DFT results

compound  case  functional  remark  result
RhO(CH2CHCH2)(ads) → Rh(CH2CHCH2)(ads) + O(ads) on the Rh(111) surface  -  harmonic transition-state theory on r2SCAN+rVV10//rev-vdW-DF2  the same calculation in rev-vdW-DF2 missed its lab check on barriers; the slab's lower magnetic state isn't used  log10(k_1/s⁻¹), forward step, T = 200 °C 11.1; log10(k_1/s⁻¹), forward step, T = 300 °C 11.4; log10(k_1/s⁻¹), forward step, T = 400 °C 11.6; log₁₀(k_−1/s⁻¹), reverse step, per site with θ = 1 for each reacting adsorbate, T = 300 °C 11.1
the reaction SiCl3CH3* → CH3* + SiCl3* on Si-terminated NbSi2(10-12)  -  harmonic transition-state theory on rev-vdW-DF2  this method missed its lab check on barriers; a lower path, on which other bonds change too, may exist; only an estimate, as no saddle converged  log10(k_1/s⁻¹), forward step, T = 200 °C -4.0; log10(k_1/s⁻¹), forward step, T = 300 °C -1.3; log10(k_1/s⁻¹), forward step, T = 400 °C 0.5; log₁₀(k_−1/s⁻¹), reverse step, per site with θ = 1 for each reacting adsorbate, T = 300 °C -6.0; log10 of the probability of reaction per surface impingement from the gas at 300 °C -14.1
surface reaction CH3N(C)CH3* + O* ⟶ CH3N(C)CH2* + OH* on the Ru(0001) slab  -  harmonic transition-state theory on optB88-vdW//rev-vdW-DF2  the same calculation in rev-vdW-DF2 missed its lab check on barriers  log10 of the forward reaction rate per site in s⁻¹ at unit coverages and 200 °C -3.7; log10 of the forward reaction rate per site in s⁻¹ at unit coverages and 300 °C -0.7; log10 of the forward reaction rate per site in s⁻¹ at unit coverages and 400 °C 1.4; log₁₀(k_−1/s⁻¹), reverse step, per site with θ = 1 for each reacting adsorbate, T = 300 °C 5.8
bond scission in SiHBr3* yielding SiHBr2* + Br* on hexagonal MoSi2(10-11) terminated by Si atoms  -  harmonic transition-state theory on rev-vdW-DF2  this method missed its lab check on barriers; the saddle is mainly another motion than the bond's breaking; further bonds break past the saddle  log10(k_1/s⁻¹), forward step, T = 200 °C 9.7; log10(k_1/s⁻¹), forward step, T = 300 °C 10.2; log10(k_1/s⁻¹), forward step, T = 400 °C 10.5; log10 of the probability of reaction per surface impingement from the gas at 300 °C -2.5
reaction Mo((CH3)3CN)(N(CH3)2)2* → Mo(N(CH3)2)2* + (CH3)3CN* on Mo(321)  -  harmonic transition-state theory on optB88-vdW//rev-vdW-DF2  the same calculation in rev-vdW-DF2 missed its lab check on barriers  log10(k_1/s⁻¹), forward step, T = 200 °C 8.4; log10(k_1/s⁻¹), forward step, T = 300 °C 9.2; log10(k_1/s⁻¹), forward step, T = 400 °C 9.7; log₁₀(k_−1/s⁻¹), reverse step, per site with θ = 1 for each reacting adsorbate, T = 300 °C 1.5
reaction Si(CH3)(OCH(CH2N(CH3)2)(CH3))* → dmap* + SiCH3* on Ni(111)  dmap: 1-dimethylamino-2-propoxide  harmonic transition-state theory on rev-vdW-DF2  this method missed its lab check on barriers  log10(k_1/s⁻¹), forward step, T = 200 °C 3.5; log10(k_1/s⁻¹), forward step, T = 300 °C 5.2; log10(k_1/s⁻¹), forward step, T = 400 °C 6.4; log₁₀(k_−1/s⁻¹), reverse step, per site with θ = 1 for each reacting adsorbate, T = 300 °C 5.5
the reaction AlH3Cl* → AlH2Cl* + H* on Al-terminated Al3Ta(110)  -  harmonic transition-state theory on rev-vdW-DF2  this method missed its lab check on barriers  log10(k_1/s⁻¹), forward step, T = 200 °C 11.2; log10(k_1/s⁻¹), forward step, T = 300 °C 11.6; log10(k_1/s⁻¹), forward step, T = 400 °C 11.9; log₁₀(k_−1/s⁻¹), reverse step, per site with θ = 1 for each reacting adsorbate, T = 300 °C 12.2
the reaction Ti(NH3)Br4* → Ti(NH3)Br3* + Br* on N/Ti-terminated TiN(100)  -  harmonic transition-state theory on r2SCAN+rVV10//rev-vdW-DF2  the same calculation in rev-vdW-DF2 missed its lab check on barriers  log10(k_1/s⁻¹), forward step, T = 200 °C 4.7; log10(k_1/s⁻¹), forward step, T = 300 °C 6.1; log10(k_1/s⁻¹), forward step, T = 400 °C 7.0